Calculated properties

[r2SCAN] YAuO₃ (space group Pbcm), (111) surface: E_surf = 1.0 J m-2
[r2SCAN] Mg₂ZrIn₃ (space group P4/mmm), (110) surface: E_surf = 0.8 J m-2
[r2SCAN] Ti₄GaN₂ (space group Cmcm), (001) surface: E_surf = 2.2 J m-2
[r2SCAN] Cr₄AlB₆ (space group Cmmm), (081) surface: E_surf = 2.3 J m-2
[r²SCAN+rVV10] Pd₅Te₆ (space group C2/m), (111̄) surface: E_surf = 0.5 J m-2
[r²SCAN+rVV10] Cd₄Se₃S (space group Pmn2₁), (010) surface: E_surf = 0.5 J m-2
[r2SCAN] Ca₃Ga₂P₄ (space group C2/c), (001) surface: E_surf = 0.7 J m-2
[r2SCAN] Ca2SnGe2 (space group P4/mbm), (211) surface: E_surf = 0.7 J m-2
[r²SCAN+rVV10] Ba₆SnO₂ (space group C2/m), (111̄) surface: E_surf = 0.4 J m-2
[r2SCAN] YScO2 (space group R-3m), (02-21) surface: E_surf = 1.1 J m-2
[r²SCAN+rVV10] hexaindium heptasulfide (In₆S₇) (space group P2₁/m), (001) surface: E_surf = 0.4 J m-2
[r2SCAN] Lu₂In (space group P6₃/mmc), (101̄2) surface: E_surf = 1.2 J m-2